{"compound": "3-layer stack of BN in Ab Bc Cb stacking", "system": "stacking sequence read from the bottom up, capital letters denote anions", "method": "r2SCAN+rVV10", "Δz between the facing atomic planes of layers 1 and 2 (bottom layer = 1) [Å]": 3.280, "Δz between the facing atomic planes of layers 2 and 3 (bottom layer = 1) [Å]": 3.291}
{"compound": "a 5-layer stack of MoS2 in AbA BcB CaC AbA BaB stacking", "system": "sites lettered from the bottom, anions in capitals", "method": "rev-vdW-DF2", "remark": "not checked against measurements", "Δz between the facing atomic planes of layers 1 and 2 (bottom layer = 1) [Å]": 3.018, "Δz between the facing atomic planes of layers 2 and 3 (bottom layer = 1) [Å]": 3.016, "Δz between the facing atomic planes of layers 3 and 4 (bottom layer = 1) [Å]": 3.016, "Δz between the facing atomic planes of layers 4 and 5 (bottom layer = 1) [Å]": 3.041}
{"compound": "5-layer stack of WSe2 in AbA BcB CbC AcA CbC stacking", "system": "stacking sequence read from the bottom up, capital letters denote anions", "method": "LDA", "remark": "not checked against measurements", "Δz between the facing atomic planes of layers 1 and 2 (bottom layer = 1) [Å]": 3.080, "Δz between the facing atomic planes of layers 2 and 3 (bottom layer = 1) [Å]": 3.070, "Δz between the facing atomic planes of layers 3 and 4 (bottom layer = 1) [Å]": 3.090, "Δz between the facing atomic planes of layers 4 and 5 (bottom layer = 1) [Å]": 3.083}
{"compound": "AbA-BcB-CbC-AcA-stacked 4-layer WS₂", "system": "stacking sequence read from the bottom up, capital letters denote anions", "method": "rev-vdW-DF2", "remark": "not checked against measurements", "Δz between the facing atomic planes of layers 1 and 2 (bottom layer = 1) [Å]": 3.051, "Δz between the facing atomic planes of layers 2 and 3 (bottom layer = 1) [Å]": 3.055, "Δz between the facing atomic planes of layers 3 and 4 (bottom layer = 1) [Å]": 3.051}